First-principles data

| Formula | Symmetry | System | Functional | N↑ − N↓ summed over all Fe atoms [electrons] | N↑ − N↓ summed over all Ga atoms [electrons] | N↑ − N↓ summed over all O atoms [electrons] |
|---|---|---|---|---|---|---|
| beta-Ga2O3 | C2/m | Fe on Ga's site, charge -1, spin 2, on the Ga site with 6 O at a mean 2.00 Å, about Cs symmetry | PBEsol on HSE06 geometries | 3.70 | -0.05 | 0.36 |